Calculated properties

Calculations on the Pt₃Si (010) surface (space group C2/m, no. 12) (film thickness 7.8 Å) with r2SCAN+SOC (remark: doubtful: it includes the strain energy of another functional's geometry) yield a surface formation energy of 1.84 J/m^2.
Calculations on Ir₆TiMg₅ (space group Immm, no. 71) with r2SCAN+D3(BJ) (remark: doubtful: it includes the strain energy of another functional's geometry) yield a formation energy per atom of -0.54 eV per atom.
Calculations on the (100) surface of CaMgIn (space group Pnma) (7.7 Å film) with AM05 yield an electronic density of states near the Fermi level (within about 0.2 eV) of 0.538 states/eV per atom.
With HSE03, we obtain for a 2D slab of MoFeO₄Cl (space group P4/nmm, no. 129) (2L) (remark: not the ground state) a largest single-site spin moment (m_max) of 4.155 Bohr magnetons.
With hybrid DFT (HSE06), we obtain for the OsTaSb (110) surface (space group F4̄3m, no. 216) (film thickness 8.7 Å) an electron affinity (EA) of 4.09 eV.
Calculations on ordered Hf₀.₅Zr₀.₅AsS (space group C2, no. 5) with BEEF-vdW yield an electronic density of states near the Fermi level (within about 0.4 eV) of 0.190 states/eV per atom.
With GW (G₀W₀@r2SCAN), we obtain for RuW₂Se₄ (space group P1̄, no. 2) a calculated electronic band gap of 1.16 eV.
With MACE-MPA-0 (machine-learned potential), we obtain for Pd₂Sr₃Ge₄ (space group C2/m, no. 12) a minimum optical phonon frequency ω_min at the Γ point (imaginary modes negative) of 51.37 1/cm.